hexagonal Cr4GaInC2 (P-6m2)
functional: r2SCAN meta-GGA
average DOS within approximately ±0.2 eV of the Fermi level: 0.805 states/eV per atom

cubic AgOsCa2O6 (Fm-3m)
functional: WC
average DOS within approximately ±0.2 eV of the Fermi level: 0.764 states/eV per atom
spin polarisation near the Fermi level: 55.96 %
maximum local spin moment: 0.670 μB

rhombohedral TaSiC2 (R3m)
functional: DFT-LDA
average DOS within approximately ±0.2 eV of the Fermi level: 0.392 states/eV per atom
Fermi-surface average of vF: 3.698 10⁵ m/s

Heusler MnNi2Ge (Fm-3m)
functional: DFT (PBE)
average DOS within approximately ±0.2 eV of the Fermi level: 0.632 states/eV per atom
Fermi-surface average of vF: 4.277 10⁵ m/s
spin polarisation near the Fermi level: -25.11 %
maximum local spin moment: 3.772 μB

rhombohedral Ta2NbVC3 (R3m), at 5 GPa
functional: DFT (PBE)
average DOS within approximately ±0.2 eV of the Fermi level: 0.429 states/eV per atom

monoclinic MnFe5Co (Cm)
functional: DFT (PBE)
average DOS within approximately ±0.2 eV of the Fermi level: 0.948 states/eV per atom
spin polarisation near the Fermi level: 40.89 %
maximum local spin moment: 2.438 μB

monoclinic TaTiN2 (Cm)
functional: DFT (PBEsol)
average DOS within approximately ±0.2 eV of the Fermi level: 0.611 states/eV per atom

monoclinic CaGa2C2 (P2/m)
functional: DFT-LDA
average DOS within approximately ±0.2 eV of the Fermi level: 0.328 states/eV per atom

orthorhombic TiMo2 (Fmmm), +2% uniaxial strain along [010]
functional: PW91
average DOS within approximately ±0.2 eV of the Fermi level: 1.071 states/eV per atom
Fermi-surface average of vF: 4.481 10⁵ m/s

rhombohedral ZnGePAs (R3m), -1% biaxial strain in the (0001) plane
functional: DFT-LDA
average DOS within approximately ±0.2 eV of the Fermi level: 0.208 states/eV per atom
Fermi-surface average of vF: 4.851 10⁵ m/s
E_strained − E_unstrained: 2.065 meV atom⁻¹
mean in-plane stress σ∥ (positive = tensile): -1.618 GPa

Mn3FePd3Ni (Imm2), -1.5% uniaxial strain along [100]
functional: r2SCAN meta-GGA
remark: not the ground state
average DOS within approximately ±0.2 eV of the Fermi level: 0.480 states/eV per atom
spin polarisation near the Fermi level: -40.62 %
maximum local spin moment: 3.922 μB

fcc iron
functional: DFT (PBE)
remark: not the ground state; doubtful: the run may have ended in a false, metastable or unconverged electronic or spin state
average DOS within approximately ±0.2 eV of the Fermi level: 1.565 states/eV per atom
Fermi-surface average of vF: 3.641 10⁵ m/s
spin polarisation near the Fermi level: 19.04 %
maximum local spin moment: 1.128 μB
experiment: ordered moment 0.7 μB (fcc, for Fe, metastable fcc phase)